ωB97M-V//r²SCAN+rVV10 predicts that the reaction Hf* + 4 F* + NH3(g) → Hf vacancy + HfF3(NH2)(g) + HF(g) at a top Hf atom (originally bonded to 6 F) on (100) HfF₄ (1.52 nm² cell) (remark: r2SCAN+rVV10 missed its lab check on which materials etch) has a net reaction energy per atom removed of 4.82 eV.
r2SCAN meta-GGA predicts that TiAl₃ (I4/mmm) (D022 structure, in shear on (001) along [010], other stresses relaxed) has a normal strain ε_n across the shear plane at γ = 21% of 3.4 %, a normal strain ε_n across the shear plane at γ = 22.8% of 3.7 %, a normal strain ε_n across the shear plane at γ = 23.6% of 3.9 % and a normal strain ε_n across the shear plane at γ = 24.1% of 3.9 %.
HSE06 hybrid DFT predicts that interstitial H near the interface of SiO2 on relaxed Si0.75Ge0.25(001) (5.8 Å into the amorphous SiO2 from interface 2, bonded to 1 O at charge +1, bonded to 1 Si at charge -1) (remark: one site in one model; its depth differs with its charge) has a total spin magnetization in charge state -1 of 0.00 Bohr magnetons, a minimum bond length at the H atom (H–Si bond), charge state -1 of 1.503 Å and an IAO atomic charge of H for the defect in charge state -1 of -0.26 e.
r²SCAN ΔSCF on HSE06 geometries predicts that an O atom (bonded to 3 Al at 1.77 to 1.88 Å; 2.4 Å from the defect's centre; 2.7 Å into the amorphous Al2O3 from the interface) at an O vacancy (charge +2; 3.3 Å into the amorphous Al2O3 from the interface) in a stack of amorphous Al₂O₃/amorphous In₃GaZn₂O₈ heterostructure (remark: atoms' shifts narrowly missed their lab check; one small model of the interface; includes a wider rearrangement of the stack) has an oxygen 1s binding energy minus its average over the interior of the amorphous Al₂O₃ lacking the defect of 1.20 eV.
r2SCAN meta-GGA predicts that interstitial O atom in the vicinity of the a-HfO₂/a-InGaZn₄O₇ interface (1.0 Å into the amorphous InGaZn4O7 from interface 2, bonded to 2 O at charge +2, bonded to 2 Hf + 1 Zn at charge -2) (remark: one site in one model; the defect moves or rebonds away from this site; not converged with the cell's size; its depth differs with its charge; the same calculation in HSE06 missed its lab check) has an effective correlation energy U for defect charge q = 0 of 1.48 eV.
r²SCAN on HSE06 geometries gives S on O's site next to S on O's site in wurtzite ZnO (P63mc) (charge +1, spin 1/2, about Cs symmetry, nucleus: S with 4 Zn at 2.27 to 2.34 Å, part of the defect and with the most spin, mean of 2 alike) (remark: this charge is never the stable one; the isotropic part lacks core polarization) an isotropic hyperfine parameter a for ³³S of 38.4 MHz and a uniaxial hyperfine constant (A∥ − a)/2 of sulfur-33 of 29.5 MHz.
transition-state theory on HSE06-D3(BJ)//r²SCAN+rVV10 with a ωB97M-V cluster correction gives the reaction O-GeH3* + H2O → O-GeH2(OH)* + H2 (co-reactant's ligand exchange; following O-H* + Ge2H6 → O-GeH3* + GeH4; the grafted Ge is bonded to one O of the surface; GeH3 = germyl) on hydroxylated α-cristobalite SiO₂(101) (single silanols, 4.9 OH/nm²) (1.63 nm² cell) (remark: r2SCAN+rVV10 missed its lab check on barriers) a log10 of the rate constant (s⁻¹) for reaction from the adsorbed state at 300 °C of -6.8 and a log10 of the rate constant (s⁻¹) for reaction from the adsorbed state at 400 °C of -4.4.
RPBE//r²SCAN+rVV10 gives the ligand transfer F* + TiCl4 → Cl* + TiFCl3, which hands Cl to a top Ga atom (originally bonded to 3 F and 2 O; already with 2 Cl in place of as many F) on (010) surface of fluorinated β-Ga₂O₃, 11.6 F atoms/nm² (1.37 nm² cell) (remark: not checked against measurements; the surface is metastable, as it has a lower form) an adsorption energy before reaction (negative if bound) of 0.15 eV.
HISS predicts that N on C's site near the interface of nitrided SiO2 on the polar faces of 4H-SiC (3.8 Å into the 4H-SiC from interface 1, the Si face, (0001), of 4H-SiC against nitrided SiO2) (remark: one site in one model; a metastable level in HSE06; the same calculation in HSE06 missed its lab check) has an E_t − E_v (0/-1), 4H-SiC of 3.46 eV.
HSE06 hybrid DFT predicts that Ir_{Zr} in monoclinic ZrO₂ (charge +2, spin 3/2, about C1 symmetry) has an integrated spin density summed over all Ir sites of 1.63 electrons, an integrated spin density summed over all O sites of 1.35 electrons and an integrated spin density summed over all Zr sites of 0.02 electrons.
DFT (PBEsol) predicts that the lithium–vacancy pair moving on the beryllium sublattice in wurtzite BeO (P6₃mc) (path: the lowest for long-range travel within one plane, charge -3) (remark: the pair may not be bound; a rival form or path lies close; not checked against measurements) has an activation volume for migration (positive when the barrier increases with pressure) of -0.7 Å³, a biaxial strain sensitivity of the activation energy for migration, (001) plane, tension positive of 2 meV/%, a (∂E_m/∂ε)_min over orientations, uniaxial stress along [100], tension positive of -53 meV/% and a maximum strain derivative of the migration barrier over orientations, uniaxial stress along [100] (tensile strain positive) of 60 meV/%.
rev-vdW-DF2 predicts that the step Ir(cyclo-CCH₂CH₂CHCHCH₂CH₂CH)* → Ir* + cyclo-CCH₂CH₂CHCHCH₂CH₂CH* on Ir(111) + 3.9 N/nm² (1.03 nm² cell) (remark: this method missed its lab check on clean surfaces' barriers; the layer rearranges into a higher form than its reference, and a lower one may exist; a lower path may have been missed; DFT didn't follow the whole path; the saddle is mainly another motion than the bond's breaking) has a reverse E_a relative to isolated adsorbed products of 1.47 eV.
DLPNO-CCSD(T)/CBS//B3LYP-D4 plus ωB97M-V/SMD solvation predicts that the rupture of the Si–N linkage upon OH⁻ attack on SiF₃–NHSiH₃ (a molecular model of silicon nitride) in aqueous media (2 further explicit waters, etchant at 1 mol/L, an alternative to the lowest path found, associative path) (remark: this method missed its lab check; ωB97M-V's Si-N barriers are far below those from measured etch rates) has a Δ‡G at 25 °C (greatest increase from the reactants or any preceding local minimum) of 69.9 kJ mol⁻¹.
r²SCAN+rVV10 + transition-state theory with a kT/h prefactor gives V_O near the SiO₂/Si(001) interface, model 3 (5.7 Å into the amorphous SiO2 from interface 1, total charge 0, reaction: Si-Si + a free H atom → Si• + H-Si, or a bridge of H) (remark: one path at one site in one model; not checked against measurements) a log10(k_reverse [s⁻¹]) at 125 °C, incl. ZPE of -6.0 and a log10(k_reverse [s⁻¹]) at 400 °C, incl. ZPE of 1.9.
r²SCAN ΔSCF gives a Ga atom (with a share of the trapped electrons; neighbours O at 1.86, 1.91 and 2.28 Å; H at 1.79 Å; nearest metal Ga at 2.47 Å; 1.38 Å from the defect) at an O vacancy holding one H (charge -1; as H on metal; the missing O was bonded to 2 Ga; nearest metals Ga at 1.4 Å, Ga at 1.7 Å, Ga at 2.6 Å, In at 2.9 Å and In at 3.5 Å) in amorphous indium gallium oxide with an atomic In:Ga ratio of 1:2 (remark: not checked against measurements; a learned potential made the glass; metals trap two of the electrons, and in HSE06 such forms are almost never as stable as charge +1; without the cell's charged background, about 0.2 eV higher per unit of positive charge) a Ga 2p binding energy relative to the average for gallium in the defect-free film of -0.60 eV.
PBEsol on HSE06 geometries gives Be on B's site next to a vacancy of N in BN (F-43m) (charge +1, spin 1/2, about C3v symmetry, nucleus: B with 4 N at 1.55 to 1.61 Å, 2.4 Å from the atom with the most spin, mean of 3 alike) an isotropic component of the boron-11 hyperfine interaction of 3.84 MHz, an axial part b of the boron-11 hyperfine tensor (where A∥ = a + 2b) of 0.83 MHz, a C_Q(¹¹B) of 0.68 MHz and an atomic spin population (Voronoi partitioning) of 0.006 electrons.
transition-state theory with Eckart tunneling on ωB97M-V//ωB97X-D3(BJ) predicts that Nb(CH₃)₃Cl₂ + SiH₃N(CH₃)₂ → Nb(N(CH₃)₂)(CH₃)₂Cl₂ + SiH₃CH₃ (ligand exchange, gas phase) (remark: not checked against measurements) has a log10 k_HPL at 100 °C (k in cm³/molecule/s) of -30.0, a log10 k_HPL at 200 °C (k in cm³/molecule/s) of -27.3, a log10 k_HPL at 300 °C (k in cm³/molecule/s) of -25.5 and a log10 k_HPL at 400 °C (k in cm³/molecule/s) of -24.2.
HSE06 on r²SCAN+rVV10 geometries gives held-flat layered hexagonal GaN with As on the anion site at 4.17% occupancy (stress-free, Ga48N46As2 cell) (remark: this method missed its lab check) a calculated E_gap (counting any defect levels) of 2.24 eV.
HSE06 (relaxed in HSE06) + transition-state theory with r²SCAN prefactors gives interstitial H in non-crystalline Ga-Zn oxide of metal ratio Ga:Zn = 1:2 (156-atom sample no. 1) (remark: a learned potential made the glass; the activation energy is too high, to judge by measurements) a log10 of the defect diffusivity in cm²/s, charge +1, 100 °C of -17.3, a log10 of the defect diffusivity in cm²/s, charge +1, 200 °C of -13.9, a log10 of the defect diffusivity in cm²/s, charge +1, 300 °C of -11.8 and a log10 of the defect diffusivity in cm²/s, charge +1, 400 °C of -10.3.
RPBE on r²SCAN geometries gives interstitial Si in W2N (I41/amd) (remark: not checked against measurements; the host's order may not be its lowest; a lower, disordered structure isn't counted) an E_sol(Si) vs. bulk Si of 3.94 eV.
r2SCAN meta-GGA gives Al substituting for Ti at the Σ3 (112)[1-10] symmetric tilt grain boundary in rock-salt TiN (one solute atom per 0.88 nm²) (remark: not checked against measurements) a free-surface minus interface segregation energy per solute atom (Rice-Wang, negative = embrittling), with the most stable site on either fracture surface of -0.13 eV, a segregation-induced change in ideal work of fracture per unit area, solute at its most stable site on either fracture surface of -0.02 J/m2 and an E(solute at its most stable site on either fracture surface) − E(solute substituted in bulk TiN) of -0.21 eV.
a mean-field microkinetic model on rev-vdW-DF2 (worse than guessing on published processes) predicts that thermal ALD of MoSi₂ on the Si-terminated MoSi₂(101̄1) surface of the hexagonal phase, with MoCl₅, SiCl₄ and H₂ as first, second and third reactants (doses: 10 Pa for 2 s then 100 Pa for 10 s then 100 Pa for 10 s, with 5 s purges) (remark: this model missed its lab check; some by-products' volatility is assumed; saturation is unsure, as dense layers rebuild the surface; etching; that may be false, as this functional puts deposition too far uphill; the amount may depend on the film's assumed reach) has a net Mo growth per cycle at 400 °C of -5.0 atoms/nm² and a net Si growth per cycle at 400 °C of -10 atoms/nm².
r²SCAN+rVV10 gives perovskite SrTiO3 with 1 Ca for Sr and 1 Zr for Ti in 8 formula units (one quasi-random cell, stress-free, space group P1, pseudocubic axes a ≤ b ≤ c) (remark: not checked against measurements; the perovskite cell's tilts and polarity may come from its cation order; omits the quantum motion that keeps real SrTiO3 non-polar; includes local shifts around the defects) an average a-axis polar displacement of titanium atoms of 0.062 Å, an average polar shift of Ti in the b direction of 0.050 Å and an average c-axis polar displacement of titanium atoms of 0.080 Å.
G0W0@ωB97X-D3(BJ)//ωB97X-D3(BJ) predicts that gaseous ZnMe(OtBu) (name: (tert-butoxo)(methyl)zinc) (remark: not checked against measurements) has a binding energy of occupied level 8 counted down from the HOMO, degenerate levels counted once of 13.9 eV, a binding energy of occupied level 9 counted down from the HOMO, degenerate levels counted once of 14.0 eV, a binding energy of occupied level 10 counted down from the HOMO, degenerate levels counted once of 15.2 eV, a binding energy of occupied level 11 counted down from the HOMO, degenerate levels counted once of 15.2 eV, a binding energy of occupied level 12 counted down from the HOMO, degenerate levels counted once of 15.3 eV and a binding energy of occupied level 13 counted down from the HOMO, degenerate levels counted once of 16.8 eV.